DFT (r2SCAN) run on Ti-doped Σ7 (0001) twist grain boundary in hcp Ru, substituting on the most compressed Ru site, one solute atom per 1.33 nm² (remark: this method missed its lab check) finished: ΔE_seg (bulk Ru substitutional reference, negative = exothermic segregation) = -0.08 eV